DFT results

AlCu<sub>2</sub>InS<sub>4</sub> in #42 by revM06 → onset of the high-absorption region (α ≥ 10/μm) 4.580 eV, optical reflectance for 589 nm light 15.47 %, index of refraction n for 589 nm light 2.297, optical constant k at λ = 589 nm 0.000, index of refraction n for 193 nm light 2.851, optical constant k at λ = 193 nm 0.522
C<sub>3</sub>PbSi<sub>2</sub> in #156 by DFT-r2SCAN → onset of the high-absorption region (α ≥ 10/μm) 2.714 eV, optical reflectance for 589 nm light 27.13 %, index of refraction n for 589 nm light 3.164, optical constant k at λ = 589 nm 0.171, index of refraction n for 193 nm light 3.397, optical constant k at λ = 193 nm 2.434
ZnCd4SeS4 in P1 by DFT-r2SCAN → onset of the high-absorption region (α ≥ 10/μm) 3.173 eV, optical reflectance for 589 nm light 19.71 %, index of refraction n for 589 nm light 2.579, optical constant k at λ = 589 nm 0.199, index of refraction n for 193 nm light 2.229, optical constant k at λ = 193 nm 1.799
Rb2LiSb in Cmcm by DFT-r2SCAN → onset of the high-absorption region (α ≥ 10/μm) 2.146 eV, optical reflectance for 589 nm light 30.21 %, index of refraction n for 589 nm light 3.393, index of refraction n for 193 nm light 1.091, optical constant k at λ = 193 nm 0.942
Ag<sub>3</sub>Al<sub>2</sub>B<sub>2</sub>NaS<sub>8</sub> in #5 by EV93 → onset of the high-absorption region (α ≥ 10/μm) 3.450 eV, optical reflectance for 589 nm light 19.50 %, index of refraction n for 589 nm light 2.582, optical constant k at λ = 589 nm 0.000, index of refraction n for 193 nm light 2.365, optical constant k at λ = 193 nm 1.480
Ca<sub>2</sub>Pb<sub>4</sub>S<sub>2</sub>Se<sub>3</sub>Te in #25 by DFT-HSE06 → onset of the high-absorption region (α ≥ 10/μm) 2.214 eV, optical reflectance for 589 nm light 34.37 %, index of refraction n for 589 nm light 3.795, optical constant k at λ = 589 nm 0.372, index of refraction n for 193 nm light 1.560, optical constant k at λ = 193 nm 1.887
Pb<sub>3</sub>SSn<sub>2</sub>Te<sub>4</sub> in #44 by PBEsol0 → onset of the high-absorption region (α ≥ 10/μm) 1.638 eV, optical reflectance for 589 nm light 55.90 %, index of refraction n for 589 nm light 6.469, optical constant k at λ = 589 nm 1.699, index of refraction n for 193 nm light 1.022, optical constant k at λ = 193 nm 1.627
AsF<sub>6</sub>Ge<sub>6</sub>NO<sub>8</sub> in #146 by r2SCAN+rVV10 → onset of the high-absorption region (α ≥ 10/μm) 2.829 eV, optical reflectance for 589 nm light 12.23 %, index of refraction n for 589 nm light 2.076, optical constant k at λ = 589 nm 0.000, index of refraction n for 193 nm light 1.799, optical constant k at λ = 193 nm 0.966
FrCuF3 in I4/mcm, Ga substituting for Cu, 1 in 6 by DFT-PBEsol → onset of the high-absorption region (α ≥ 10/μm) 0.337 eV, optical reflectance for 589 nm light 2.164 %, index of refraction n for 589 nm light 1.345, optical constant k at λ = 589 nm 0.001, index of refraction n for 193 nm light 1.826, optical constant k at λ = 193 nm 0.291